antipolar orthorhombic Pbca ZrO2 with cation fractions of 6.25% lutetium and 6.25% tantalum, zero stress, one Zr28Lu2Ta2O64 special quasirandom structure (SQS) / r2SCAN+rVV10 (remark: not checked against measurements) / calculated electronic band gap (counting any defect levels) 4.10 eV
β-Si3N4(10-10) with 4.5 NH2 and 4.5 NH per nm², reaction NH2* + H2S → SH* + NH3 (surface group's replacement), 1.32 nm² cell / ωB97M-V//r2SCAN+rVV10 (remark: not checked against measurements) / adsorption energy before reaction (negative if bound) -0.38 eV / ΔE_rxn from the separated reactants to the separated products 0.26 eV / reaction energy at the most stable site found, from separated reactants to separated products 0.19 eV / product-complex energy relative to the separated reactants (products adsorbed, not yet desorbed) -0.11 eV / product desorption energy 0.37 eV
gaseous AuCl3, name: gold trichloride / binary-encounter-Bethe (BEB) theory on Hartree-Fock orbitals with an ωB97M-V threshold (remark: not checked against measurements; Hartree-Fock's electronic state may differ from DFT's) / k_ion (Maxwellian electrons, kBT = 2 eV) 2.1e-16 m³/s / k_ion (Maxwellian electrons, kBT = 3 eV) 2.1e-15 m³/s / k_ion (Maxwellian electrons, kBT = 5 eV) 1.6e-14 m³/s / k_ion (Maxwellian electrons, kBT = 10 eV) 9e-14 m³/s
gas-phase reaction HfCpCl3 → HfCl3 + Cp / rev-vdW-DF2//PBE0-D3(BJ) (remark: not checked against measurements) / molar enthalpy of reaction at 298 K 412.6 kJ/mol
amorphous InGaZnO4 with 6.9 OH per nm², surface Zn atom (bonded to 3 O, and to O of the adsorbate; 1.0 Å below the adsorbate-free surface's top heavy atom) beside the adsorbed product of the step O-Mg(C5H5)* + H2O → O-Mg(OH)* + CpH (earlier: MgCp2 binds at O-H and loses Cp as CpH), coverage 0.86 per nm² / HSE06 ΔSCF on r2SCAN+rVV10 geometries (remark: its lab check passed, but had no case like this; one small patch, and a learned potential made the glass; the surface is metastable, as it has a lower form; its calibration, in a metal, may not carry over; the product may have lower forms) / Zn 2p3/2 BE (vs. E_vac of the adsorbate-free surface, one-point calibration to experiment) 1025.88 eV
atomic Zn on W(110) / detailed balance with unit sticking on rev-vdW-DF2 (remark: this method missed its lab check on binding energies) / log10 of the desorption rate constant in s⁻¹ at 200 °C -1.8 / log10 of the desorption rate constant in s⁻¹ at 300 °C 0.9 / log10 of the desorption rate constant in s⁻¹ at 400 °C 2.8
OH/H-terminated GaN(10-10) (one OH per surface Ga, one H per surface N), etch step *Ga + *NH2 + HF(g) → *Ga-F + NH3(g) (HF turning NH2 into NH3; once the site has reacted with 1 HF), in-plane cell area of 0.99 nm² / r2SCAN+rVV10 (remark: not checked against measurements) / reactant adsorption energy (negative if bound) -0.79 eV / ΔE (separated reactants → separated products) -0.17 eV / reaction energy from separated reactants to separated products at the most favorable site found -0.64 eV / adsorbed product complex energy with respect to the isolated reactants -0.81 eV
orthorhombic iridium monosilicide in Pnma, Ir-rich by 0.2 at.% / r2SCAN + transition-state theory with r2SCAN vibrations (remark: this method missed its lab check on diffusion in compounds; the perfect crystal would probably distort at 0 K; the crystal distorts easily, so it may depend on the cell; may not be converged with the cell's size; a lower path may exist) / activation energy for net-transport (non-tracer) diffusion of whole formula units along the b axis at 300 °C 2.17 eV / log10 Db of whole formula units (Db in cm²/s, net transport along b, not tracer) at 100 °C -33.9 / log10 Db of whole formula units (Db in cm²/s, net transport along b, not tracer) at 300 °C -23.7 / log10 Db of whole formula units (Db in cm²/s, net transport along b, not tracer) at 400 °C -20.9 / Arrhenius prefactor for net mass transport of formula units along [010], non-tracer diffusivity 3e-05 cm²/s / activation volume of the effective mass-transport diffusion coefficient of complete formula units, non-tracer, ∥ b 0.72 atomic volumes
NH2NH adsorbed on Rh(111) precovered with 1.3 acac per nm², 1.57 nm² cell, acac: acetylacetonate / rev-vdW-DF2 (remark: this method missed its lab check on clean surfaces; the clean surface's cell may differ in width) / E_ads − E_ads(clean surface), positive if weaker -0.05 eV
B at the (11-21)[1-100] symmetric tilt grain boundary in hcp Ru, one solute atom per 0.84 nm² / DFT-r2SCAN (remark: only its sign was checked against measurements; the host has moments that may be an artifact) / Rice-Wang ΔW_sep per solute, no solute migration to a better surface site after cleavage (< 0 embrittling) -1.27 eV / ΔW_sep (solute at its as-cleaved surface site) -0.24 J/m²
bare α-Al2O3(0001), recoil ejection of Al from the surface, Al atom 1.01 Å below the topmost atom, with 6 Al-O bonds to the surface, recoil along the outward surface normal, 1.37 nm² cell, 0 K / r2SCAN molecular dynamics (remark: not checked against measurements; it probably has to squeeze past another atom; from the kinematics of one elastic head-on hit from behind, so not a sputtering threshold) / He ion energy required to give the threshold recoil in a head-on elastic collision 54.5 eV / Ne ion energy required to give the threshold recoil in a head-on elastic collision 25.1 eV / Ar ion energy required to give the threshold recoil in a head-on elastic collision 25.5 eV / Kr ion energy required to give the threshold recoil in a head-on elastic collision 33.3 eV / Xe ion energy required to give the threshold recoil in a head-on elastic collision 43.4 eV / minimum incident electron energy to transfer the threshold recoil energy 244 keV
clean (010) facet of β-Ga2O3, reaction Ga* + HCOOH(g) → Ga(HCOO)* + H* (on O) at a top Ga atom (originally bonded to 3 O), cell area 1.37 nm² / r2SCAN+rVV10 (remark: not checked against measurements; the surface is metastable, as it has a lower form) / energy of reaction for ligand uptake -3.54 eV